formula	symmetry	system	method	ionization potential [eV]
Cu2ZnI4	I-42m	(101) surface, 10.6 Å film	r²SCAN+D3(BJ)-ATM	5.42